Calculated properties

hybrid DFT (HSE06) run on V_O with added H near the a-HfO2/a-Al2O3 interface, 1.9 Å into the amorphous Al2O3 from interface 1 (remark: one site in one model; a lower structure may be missing; the passivant doesn't stay bonded at the defect; binding against interstitial H probably comes from the glass's unlike sites, not an attraction; not checked against measurements) finished: hydrogen binding energy with respect to interstitial H 4.6 Å into amorphous Al2O3 (positive = bound), Fermi level in the middle of the amorphous HfO2 band gap = 0.35 eV